Computed values

MgIn3 (I4/mmm), (100) surface, 6.9 Å film | PBE | workfunction 4.0 eV
CrNb2CN2 (#44), (010) slab, film thickness 6.5 Å | r²SCAN | workfunction 3.4 eV
AgCuSn (I4/mmm), (001) surface, 12.8 Å film | LDA | workfunction 4.7 eV
ThCr2Si2-type SrCo2P2 (#139), (101) slab, film thickness 10.6 Å | PBE | workfunction 4.4 eV
CaAlSi, slab model of the (11-20) surface, thickness ≈ 10 Å, indices referred to the ordered cell, Ba substituted for the outermost Ca | PBE+D4 | workfunction 3.1 eV
TaSnS3Se (#6), atomically thin sheet, layer count 1 | PBE | workfunction 5.4 eV
fcc Cu, (111) slab, film thickness 16.8 Å | PBE+D3 | workfunction 4.8 eV; vs experiment: work function = 4.94 eV (fcc, single crystal, (111) face, photoemission)
Ti2Te2P (R-3m), sheet, 3 layers | r2SCAN+rVV10 | workfunction 5.1 eV